Computed values

compound & symmetry & case & functional & remark & result \\
\hline
isolated C⁰–Ar⁰ atom pair & - & lowest state found, E(AB) − E(A) − E(B) & scalar-relativistic CCSD(T) & not checked against measurements & pair interaction energy at an interatomic distance of 2.4 Å 0.100 eV \\
gas-phase dissociative electron attachment e⁻ + SnCl3(NMe2) → SnCl3 + NMe2⁻ & - & - & B2GP-PLYP-D3(BJ)//ωB97X-D3(BJ) & not checked against measurements & reaction threshold energy from thermochemistry at 0 K 2.07 eV \\
amorphous HfO2 with 6.7×10¹⁴ OH/cm² & - & reaction [C3H7O]* + HfCp(NMe2)3 → NMe2* + [C3H7O]Hf(C5H5)(NMe2)2 (HfCp(NMe2)3 = (cyclopentadienyl)tris(dimethylamido)hafnium) at a full inhibitor layer of isopropanol (bound by iPrOH + OH* → C3H7O* + H2O; 5.0 per nm²), at a gas pressure of 10 Pa, in a 1.19 nm² simulation cell & transition-state theory on rev-vdW-DF2//r²SCAN+rVV10 & not checked against measurements; from a constrained structure, not a true saddle; one patch of a glass that a learned potential made; with estimated vibrations & Arrhenius activation energy of the reaction from the adsorbed state at 250 °C 4.98 eV; base-10 logarithm of the unimolecular rate constant from the adsorbed state in s⁻¹ at 250 °C -39.9; log10 γ (γ = reaction probability per collision) at 250 °C -53.4 \\
amorphous InGaZnO4 of low density (5.24 g/cm³) & - & O atom (of a hydroxyl; neighbours Ga at 1.85 Å (which has 4 O), Zn at 2.04 Å (3 O); H at 0.984 Å; 0.98 Å from the defect) at interstitial H (charge -1; as a hydroxyl; nearest metals Ga at 2.3 Å, Zn at 2.6 Å, Ga at 2.7 Å, Ga at 3.0 Å and In at 3.6 Å) & LAK ΔSCF on r²SCAN geometries & a learned potential made the glass; metals trap two of the electrons, and in HSE06 such forms are almost never as stable as charge +1; without the cell's charged background, about 0.2 eV higher per unit of positive charge & O 1s core-level binding energy shift relative to the O average in the defect-free film 1.61 eV \\
single Cu adatom on free-standing pristine monolayer 1H-MoS2 under 6% biaxial tensile strain & - & - & HSE06+rVV10 on r²SCAN+rVV10 geometries & the same calculation in r2SCAN+rVV10 missed its lab check & Eb at the lowest-energy site, relative to the free atom (positive = bound) 2.37 eV; transition-state energy for penetration relative to the free atom -0.32 eV \\
bare (0001) face of ruthenium & - & reaction Ru(cymene)(chd) → C16H21Ru* + H* (by C-H scission; Ru(cymene)(chd) = (1,3-cyclohexadiene)(p-cymene)ruthenium) at a full inhibitor layer of aniline (bound by aniline → C6H6N* + ½ H2; 1.9 per nm²), at a gas pressure of 10 Pa, in a 1.57 nm² simulation cell & transition-state theory on optB88-vdW//r²SCAN+rVV10 & not checked against measurements; with estimated vibrations & Arrhenius activation energy of the reaction from the adsorbed state at 250 °C 0.74 eV; base-10 logarithm of the unimolecular rate constant from the adsorbed state in s⁻¹ at 250 °C 5.1; log kb (base 10, backward reaction, s⁻¹) at 250 °C 9.5; log10 γ (γ = reaction probability per collision) at 250 °C -2.3 \\
ferroelectric Pca2_1 Hf0.5Zr0.5O2(001) film sandwiched between Ti-terminated TiN(111) electrodes under short-circuit conditions & - & 8 cation planes thick, ordered alloy, rock-salt TiN strained to fit the film, abrupt single-domain model, polarization counted from cubic fluorite, with 1/2 O removed for each outermost cation at its top interface, polarized toward the top interface & spin-polarized r²SCAN+rVV10 on geometries relaxed without spin & the same calculation in HSE06 missed its lab check; the film became distorted at an interface & Φn (P pointing away from the interface) 0.80 eV; conduction-band offset from the electrode Fermi level (P toward the interface) 0.63 eV; p-type SBH (polarization away from the interface) 3.79 eV; hole barrier Φh at the interface with positive bound polarization charge 3.96 eV \\
Pb3AlZr5 & P63/mcm & r²SCAN geometry & DFT-PBEsol & - & ⟨vF⟩ 3.20 ×10⁵ m/s \\
AlN in the NaCl (B1) structure containing 41.7% yttrium on the metal sites & - & relaxed lattice parameters and positions (zero stress), one Al28Y20N48 SQS, no configurational averaging & DFT-PBEsol & the same calculation in HSE06 missed its lab check & computed electronic band gap (counting any defect levels) 1.34 eV \\
α-Ge & - & substitutional bismuth & hybrid DFT (HSE06) & this method missed its lab check & q_max (stable charge states) 1 e; lowest stable charge state q 0.00 e \\
model 2 of the SiO2/Si(001) interface & - & O atom (bonded to 2 Si at 1.64 to 1.65 Å with an angle of 163°; 3.8 Å from the defect's centre; 2.4 Å into the amorphous SiO2 from the interface) at interstitial H (charge +1; 5.4 Å into the amorphous SiO2 from the interface) in a stack & r²SCAN ΔSCF on HSE06 geometries & atoms' shifts narrowly missed their lab check; one small model of the interface & XPS binding-energy shift of O 1s from the same atom's defect-free value 0.63 eV \\
H-occupied O vacancy in amorphous Ga-Zn oxide with Ga:Zn = 1:2 & - & per-site values, averaged & r²SCAN + transition-state theory & a learned potential made the glass; not checked against measurements & log10(rate/s⁻¹) at T = 100 °C, metal-bound H hopping to another metal by the lowest-barrier path, charge +1 -10.3; log10(rate/s⁻¹) at T = 250 °C, metal-bound H hopping to another metal by the lowest-barrier path, charge +1 -3.5; log10(rate/s⁻¹) at T = 400 °C, metal-bound H hopping to another metal by the lowest-barrier path, charge +1 0.3 \\